First-principles data

At the r2SCAN level, Cs2K2Cd3O5 (P-1) (element: O) shows a mean O 1s core-level shift due to screening of 0.94 eV.

At the r2SCAN level, ferrous orthosilicate spinel shows a mean O 1s core-level shift due to screening of 1.70 eV.

At the r2SCAN level, AlVMoO7 (Pnma) shows a mean O 1s core-level shift due to screening of 1.59 eV.

At the r2SCAN level, layered lithium niobite shows a mean O 1s core-level shift due to screening of 1.10 eV.